DFT results

Within scalar-relativistic r2SCAN, an isolated pair of neutral Tc and Cs atoms (lowest electronic state found, positive if the Cs end is positive) is found to have a dipole moment at a separation of 1.4 Å of 0.17 D, a dipole moment at a separation of 1.5 Å of -0.19 D, a dipole moment at a separation of 1.6 Å of 0.01 D, a dipole moment at a separation of 1.8 Å of 0.39 D, a dipole moment at a separation of 2 Å of 1.58 D and a dipole moment at a separation of 2.2 Å of 3.78 D.
gaseous SnH2(vinyl) (name: dihydrido(vinyl)tin) was studied in ωB97M-V without VV10//ωB97X-D3(BJ), where its magnitude of the dipole moment equals 0.68 D.
an isolated pair of neutral Ti and Te atoms (lowest electronic state found, positive if the Te end is positive) was studied in scalar-relativistic r2SCAN, where its dipole moment at a separation of 0.25 Å equals -1.39 D, its dipole moment at a separation of 0.3 Å equals 0.82 D, its dipole moment at a separation of 0.35 Å equals 1.85 D, its dipole moment at a separation of 0.4 Å equals 0.13 D, its dipole moment at a separation of 0.45 Å equals -0.28 D and its dipole moment at a separation of 0.5 Å equals -5.52 D.
Within ωB97M-V without VV10//ωB97X-D3(BJ), gaseous GaMePh (name: methyl(phenyl)gallium) is found to have a magnitude of the dipole moment of 0.51 D.
Within ωB97X-D3(BJ), gaseous RhH(EtCp)Cl is found to have a permanent electric dipole moment (μ) of 6.18 D.
Within ωB97M-V without VV10//ωB97X-D3(BJ), gaseous MoF5(NH2) (name: amidopentafluoromolybdenum) is found to have a magnitude of the dipole moment of 4.07 D.
gaseous BHMe (name: hydrido(methyl)boron) was studied in ωB97M-V without VV10//ωB97X-D3(BJ), where its magnitude of the dipole moment equals 1.20 D.
gaseous pyrrole was studied in ωB97M-V without VV10//ωB97X-D3(BJ), where its magnitude of the dipole moment equals 1.87 D and its mean static electronic polarizability ⟨α⟩ equals 8.05 Å^3.
gaseous Ni(CO)3(NCMe) (name: (acetonitrile)tricarbonylnickel) was studied in ωB97M-V without VV10//ωB97X-D3(BJ), where its magnitude of the dipole moment equals 6.92 D.
gaseous GeH3(NiPr2) (name: (diisopropylamino)germane) was studied in ωB97M-V without VV10//ωB97X-D3(BJ), where its magnitude of the dipole moment equals 0.76 D.
gaseous [In(OMe)3]2 was studied in PBE0-D3(BJ), where its molecular dipole equals 1.63 D, its HOMO eigenvalue equals -7.44 eV, its calculated frontier orbital energy gap equals 5.69 eV, its zero-point vibrational correction equals 654.5 kJ mol⁻¹, its S°(298 K) equals 715 J/(mol K) and its calculated harmonic wavenumber of the strongest IR absorption band equals 1081 1/cm.
gaseous BH2(SiMe3) was studied in PBE0-D3(BJ), where its molecular dipole equals 0.53 D, its HOMO eigenvalue equals -7.54 eV, its calculated frontier orbital energy gap equals 5.45 eV, its zero-point vibrational correction equals 342.0 kJ mol⁻¹, its S°(298 K) equals 384 J/(mol K) and its calculated harmonic wavenumber of the strongest IR absorption band equals 854 1/cm.
Within scalar-relativistic r2SCAN, an isolated H⁰–He⁰ atom pair (lowest electronic state found, positive if the He end is positive) is found to have a dipole moment at a separation of 1.2 Å of 0.82 D, a dipole moment at a separation of 1.3 Å of 0.66 D, a dipole moment at a separation of 1.4 Å of 0.53 D, a dipole moment at a separation of 1.5 Å of 0.43 D, a dipole moment at a separation of 1.6 Å of 0.34 D and a dipole moment at a separation of 1.8 Å of 0.21 D.
gaseous Sn(OH)(dmap) (name: (1-dimethylamino-2-propoxo)(hydroxo)tin) was studied in ωB97M-V without VV10//ωB97X-D3(BJ), where its magnitude of the dipole moment equals 3.94 D.
Within ωB97M-V without VV10//ωB97X-D3(BJ), gaseous CrF2 (name: chromium difluoride) is found to have a magnitude of the dipole moment of 2.96 D.
gaseous GaMeBr2 (name: dibromo(methyl)gallium) was studied in ωB97M-V without VV10//ωB97X-D3(BJ), where its magnitude of the dipole moment equals 2.56 D.